Simulation summary

* hexagonal Hf3Rh2NiGa3 [P-62m], (10-10) slab, 18.4 Å thick layer: DFT (r2SCAN) surface energy σ 2.20 J m⁻²
* LiP [P21/c], (010) surface, 12.3 Å film: HLE17 valence band maximum below the vacuum level 5.12 eV
* hexagonal TiSiO4 [P6_3mc]: hybrid DFT (HSE06) electron effective mass 2.69 m_e
* Hg5S2Te3 [I-4m2], (100) surface, 8.9 Å film: HSEsol (remark: doubtful: the cells may differ in a second way, such as a distortion that only some of them made, so their differences needn't come from the stated change) CBM depth below vacuum 4.48 eV
* rhombohedral CaCuF6 [R-3], neutral H interstitial (H_{i}), calculated in a cell of 32 atoms: HISS total magnetic moment per cell 5 Bohr magnetons, maximum atom-resolved spin moment 1.380 Bohr magnetons
* kotulskite (PdTe), substitutional Bi on the Pd site (Bi_{Pd}), 6.25% Bi-doped: MS1 density of states N(E) averaged over approximately EF ± 0.4 eV 0.517 states/eV per atom
* orthorhombic Ta2Ni3Rh [Amm2]: optPBE-vdW volume per atom 14.0 Å^3/atom
* HfSiO4 [I41/amd], Re substituting for Si, 25% Re: DFT (r2SCAN) calculated maximum bandgap in the neighbourhood of the Fermi energy 1.403 eV, calculated energy gap between occupied and unoccupied states 1.124 eV; vs observed: undoped HfSiO4 (amorphous): band gap = 6.0 eV
* orthorhombic Ge8SiC [Imm2], neutral C vacancy (V_{C}), calculated in a cell of 50 atoms: DFT (r2SCAN) density of states N(E) averaged over approximately EF ± 0.4 eV 0.142 states/eV per atom
* hexagonal Hf5CuSb3 [P6_3/mcm], neutral Hf vacancy (V_{Hf}) (7-fold site), 36-atom cell, chemical potentials of the pure elements: vdW-DF-cx (remark: doubtful: it includes the strain energy of another functional's geometry) formation enthalpy 1.76 eV
* Zr2Br3Cl3 [P-62m], neutral Zr-on-Br antisite, 24-atom cell, from the pure elements: BEEF-vdW (remark: doubtful: it includes the strain energy of another functional's geometry) formation enthalpy 5.14 eV
* hexagonal AlB2 [P6/mmm], substitutional Zr on the Al site (Zr_{Al}), substituted fraction x = 1/18: DFT-PBEsol (remark: doubtful) substitution energy -1.86 eV
* NbAlC [P4/nmm], (110) surface, 8.9 Å film: DFT-PBEsol density of states N(E) averaged over approximately EF ± 0.2 eV 0.532 states/eV per atom
* YAlGe [I4/mmm], Hf substituting for Y, 1 in 10: DFT-PBEsol substitution energy 0.89 eV
* tetragonal MgMnAu2 [P4/mmm], (110) slab, 4.5 Å thick layer: DFT (r2SCAN) magnetization M 1.14 μ_B/atom
* VSe2, sheet: optB86b-vdW+U CBM depth below vacuum 5.36 eV
* tetragonal Sn3HgMg4S6Te2 [I4mm]: PET-OMat-S (machine-learned potential) ΔEf -0.71 eV per atom
* PtCu5Zn6 [Immm], (001) surface, 11.5 Å film: hybrid DFT (HSE06) (remark: doubtful: it includes the strain energy of another functional's geometry) surface energy σ 1.32 J m⁻²
* trigonal MoMnGaC [P-3m1], (11-20) slab, 4.4 Å thick layer: PBEsol+DMFT maximum PM-phase persistent d-shell moment 3.109 Bohr magnetons, maximum equal-time d-shell moment 3.364 Bohr magnetons
* tetragonal Nb2PtPd9 [P4/mmm], neutral Pd vacancy (V_{Pd}) (site 3 of 4), 24-atom cell, chemical potentials of the pure elements: DFT-PBEsol formation enthalpy 2.25 eV
* tetragonal Fr4TlBr5 [I4], (100) slab, 11.3 Å thick layer: MS0 (remark: doubtful: it includes the strain energy of another functional's geometry) surface energy σ 0.12 J m⁻²
* CsGaSe2 [C2]: hybrid DFT (HSE06) calculated maximum bandgap in the neighbourhood of the Fermi energy 3.418 eV, calculated energy gap between occupied and unoccupied states 3.418 eV
* rhombohedral Y2CI2 [R-3m]: DD-RSH-CAM calculated maximum bandgap in the neighbourhood of the Fermi energy 1.336 eV, calculated energy gap between occupied and unoccupied states 1.336 eV
* monoclinic RhPt2Pd8 [C2/m], (110) slab, 11.2 Å thick layer: BEEF-vdW electron work function 5.23 eV
* hexagonal TaNiGa [P-62m], (10-10) slab, 16.3 Å thick layer: DFT-PBEsol density of states N(E) averaged over approximately EF ± 0.2 eV 0.714 states/eV per atom
* cubic Mg4Rh8Al3Si [Pm-3m]: MACE-MPA-0 (machine-learned potential) Voigt–Reuss–Hill shear modulus 89.17 GPa, Hill Young's modulus EH 226.1 GPa, maximum zone-centre vibrational frequency of the computational cell 350.9 cm⁻¹, mixing enthalpy with respect to Fm-3m MgRh2Si and Fm-3m MgRh2Al -11.06 meV per atom, νH 0.268, polycrystalline P-wave velocity 6.092 km/s
* Ti2Al [P63/mmc], neutral Ti vacancy (14-fold site), 36-atom cell, Al-rich: DFT-PBEsol formation enthalpy 1.79 eV
* monoclinic K2SrZn2S4 [C2/m], (010) slab, 6.0 Å thick layer: DFT-PBEsol valence band maximum below the vacuum level 2.90 eV
* PdF4, (100) film, about 12 Å thick, with Br for the outermost F: DFT (r2SCAN) valence band maximum below the vacuum level 7.78 eV
* Mg4S3Te [P-4m2]: hybrid DFT (HSE06) a-axis length 4.161 Å, unit-cell edge length c 11.57 Å, mass per unit volume 2.662 g/cm³, nearest-neighbor distance averaged over all atoms 2.505 Å, average distance between Te and its 4 nearest neighbours 2.732 Å
* hexagonal GeSb4Te7, substitutional Ni on the Ge site (Ni_{Ge}), substituted fraction x = 1/4: optB86b-vdW+U total magnetic moment per cell 1.999 Bohr magnetons, maximum atom-resolved spin moment 1.408 Bohr magnetons
* tetragonal Mg6VFeO8 [P4/mmm], neutral Mg vacancy (Vac_{Mg}) (site 3 of 3), calculated in a cell of 32 atoms: DFT (LDA) density of states N(E) averaged over approximately EF ± 0.4 eV 0.374 states/eV per atom, spin polarization near the Fermi level 4.48 %, total magnetic moment per cell 12.11 Bohr magnetons, maximum atom-resolved spin moment 3.539 Bohr magnetons